First-principles data

At the DFT-PBEsol level, monoclinic In₂Ga₅P₄As₃ (Cm, #8) shows a lowest zone-centre optic mode frequency (negative when imaginary) of 50.00 cm-1.